Simulation summary

compound, symmetry, system, method, result
TaCaB₄C₄, "P4/m, #83", -, DFT (PBEsol), density of states within about 0.2 eV of the Fermi level 0.151 states/eV per atom
RbKHgO2, I4mm, +1.2% uniaxial strain along [001], PET-OMAD-S+D3(BJ) (machine-learned potential), "energy relative to the unstrained cell 0.649 meV/atom; uniaxial stress, positive in tension 0.790 GPa"